Simulation summary

| Compound | Case | Functional | Remark | ¹⁷O QCC (C_Q) [MHz] | Electric-field-gradient (EFG) asymmetry η |
|---|---|---|---|---|---|
| amorphous InGaZnO4 | O atom (bonded to 2 Ga and 1 Zn; 3.40 Å from the defect) at an O vacancy holding one H (charge -1; as H on metal; the missing O was bonded to 2 In, 1 Ga and 1 Zn; nearest metals Zn at 1.6 Å, Ga at 2.2 Å, In at 2.4 Å, Ga at 3.1 Å and In at 3.3 Å) | r2SCAN meta-GGA | such values missed their lab check; a learned potential made the glass; metals trap two of the electrons, and in HSE06 such forms are almost never as stable as charge +1 | 3.90 | 0.20 |